B3LYP-D4/C-PCM predicts that the first intermediate in the aqueous cleavage of the Ga-O bond of Ga(OH)2(H2O)-OSi(OH)3 (a cluster model of a silicate of Ga) by HF with H3O⁺ (3 further explicit waters, etchant at 1 mol/L, its parts already together, a path on which the metal first binds the new group; at this point: with the bond whole and a new group other than water on the metal) has an angle between the new bond and the bond to the leaving group of 179 degrees.